Crystal  Case  Functional  Remark  Oxygen–sulfur bond length [Å]  Vertical position with respect to the top non-H surface atom prior to adsorption [Å]
am-HfO2 with a surface OH concentration of 6.7 per nm²  O atom (in a molecule with no bond to the surface; bonded to S; one of 2 alike) of intact adsorbed MeSO3H, areal coverage of 0.84 per square nanometer  r2SCAN+rVV10  one small patch, and a learned potential made the glass; at best metastable, as a reacted form is lower  1.43  0.7